DFT results

When Ag5Pb2O6 [#162] (cell and coordinates from the r²SCAN meta-GGA) is calculated with r2SCAN+SOC, the ⟨v_F⟩ is 5.96 ×10⁵ m/s.
We ran HSE on LaRhSn [#189] (cell and coordinates from the r²SCAN meta-GGA) and found that its ⟨v_F⟩ is 3.76 ×10⁵ m/s.
When BaNi2P4 [I4/mmm] (r2SCAN structure) is calculated with r²SCAN, the ⟨v_F⟩ is 5.18 ×10⁵ m/s.
When ReSi (rhenium monosilicide) [#198] (cell and coordinates from the r²SCAN meta-GGA) is calculated with r2SCAN+SOC, the ⟨v_F⟩ is 3.12 ×10⁵ m/s.
When Ni2TaAl [#225] (cell and coordinates from the r²SCAN meta-GGA) is calculated with HSE (remark: the lattice has imaginary phonons at 295 K in one or more functionals), the ⟨v_F⟩ is 5.74 ×10⁵ m/s.
When Lu8Te [#189] (cell and coordinates from the r²SCAN meta-GGA) is calculated with r²SCAN, the ⟨v_F⟩ is 3.30 ×10⁵ m/s.
We ran GGA-PBEsol on C15 Laves phase BaPd2 [#227] (cell and coordinates from the r²SCAN meta-GGA) and found that its ⟨v_F⟩ is 4.44 ×10⁵ m/s.
We ran GGA-PBEsol on SrGaSn [P63/mmc] (r2SCAN structure) and found that its ⟨v_F⟩ is 5.13 ×10⁵ m/s.
We ran HSE on CaPtCd [#62] (r2SCAN-relaxed structure, b < a < c) and found that its ⟨v_F⟩ is 8.30 ×10⁵ m/s.
We ran GGA-PBEsol on NaZnSb (sodium zinc antimonide) [#129] (cell and coordinates from the r²SCAN meta-GGA) (remark: it has a gap, or nearly one, in some functional, so may be no metal) and found that its ⟨v_F⟩ is 5.37 ×10⁵ m/s.
When LaPd2Al3 [#191] (cell and coordinates from the r²SCAN meta-GGA) is calculated with r²SCAN, the ⟨v_F⟩ is 7.50 ×10⁵ m/s.
When B2 ZrOs (cell and coordinates from the r²SCAN meta-GGA) is calculated with GGA-PBEsol, the ⟨v_F⟩ is 9.04 ×10⁵ m/s.